Calculated properties

rhombohedral Sr₃BiO₆ [R3̄] was studied in HSE06 hybrid DFT, where its max. abs. magnetic moment per O atom (within atomic spheres) equals 0.17 μ_B. Within r²SCAN+U, rhombohedral Co₂Fe₃Ti(PO₄)₆ [R3] is found to have a minimum P–O interatomic distance of 1.51 Å, a minimum Ti–O interatomic distance of 1.87 Å, a minimum Fe–O interatomic distance of 1.91 Å and a minimum Co–O interatomic distance of 2.07 Å. monoclinic Ca₂BiGaO₆ [P2₁/c] was studied in r2SCAN meta-GGA, where its K/G equals 2.04, its longitudinal sound velocity equals 6.38 km s⁻¹, its transverse sound velocity equals 3.47 km s⁻¹, its average sound speed v_avg equals 3.87 km s⁻¹, its Debye temperature (Θ_D) equals 502 K and its amorphous limit of the lattice thermal conductivity equals 1.4 W m⁻¹ K⁻¹. orthorhombic ScFeC [Cmmm] was studied in r2SCAN meta-GGA, where its plasma energy ħω_p equals 1.84 eV, its root-mean-square Fermi velocity equals 1.88 ×10⁵ m/s, its ρλ equals 30.4 ×10⁻¹⁶ Ω m², its ω_p,min equals 1.26 eV, its maximum plasma frequency equals 2.46 eV and its ρ_0λ along the best axis equals 18.9 ×10⁻¹⁶ Ω m². Within r²SCAN shifted to the HSE06 gap, quartz-type BPO4 [P3121] is found to have an ordinary-ray index of refraction at a wavelength of 589 nm of 1.62 and a n_c(589 nm) of 1.63. In experiments on it, the refractive index is 1.639 (quartz type, single crystal, at 589 nm, in the basal plane) and the refractive index is 1.648 (quartz type, single crystal, at 589 nm, along c). Within r2SCAN meta-GGA, La2Rh6SnB [R-3m] is found to have an imaginary part of the dielectric constant due to interband transitions at 0.5 eV of 59, an imaginary part of the dielectric constant due to interband transitions at 0.75 eV of 53, an imaginary part of the dielectric constant due to interband transitions at 1 eV of 50, an imaginary part of the dielectric constant due to interband transitions at 1.25 eV of 37, an imaginary part of the dielectric constant due to interband transitions at 1.5 eV of 32 and an imaginary part of the dielectric constant due to interband transitions at 2 eV of 21. CoPd3 [R-3m] was studied in r2SCAN meta-GGA, where its cobalt site moment equals 2.26 μ_B. In experiments on CoPd3 (phase not stated), the ordered moment is 1.92 μB (for Co, neutron diffraction). rhombohedral AmOF [R3̄m] was studied in r2SCAN meta-GGA, where its magnitude of m_s(Am) with SOC equals 5.23 μ_B. Within r²SCAN+rVV10, monoclinic Au₃SbS₃ [P2₁/c] is found to have a Bader volume averaged over Au sites of 22.4 Å^3, a Bader volume averaged over Sb sites of 21.2 Å^3 and a Bader volume averaged over S sites of 21.7 Å^3. Within r2SCAN meta-GGA, tetragonal Y₂MgAg₄Al₃ [P4̄m2] is found to have a plasma energy ħω_p of 5.31 eV, a root-mean-square Fermi velocity of 5.94 ×10⁵ m/s, a ρλ of 10.9 ×10⁻¹⁶ Ω m², an ω_p,min of 4.65 eV, a maximum plasma frequency of 5.61 eV and a ρ_0λ along the best axis of 9.51 ×10⁻¹⁶ Ω m². Within r²SCAN+rVV10, AgNTe2 [Cmmm] is found to have a 450 nm reflectance of 44 %, a 550 nm reflectance of 57 %, a 633 nm reflectance of 57 % and a 650 nm reflectance of 57 %. monoclinic Fe₂(TeO₃)Cl₂ [P2₁/m] was studied in r²SCAN+U+rVV10, where its theoretical direct gap E_g^dir equals 2.68 eV and its theoretical E_g^SOC equals 2.64 eV.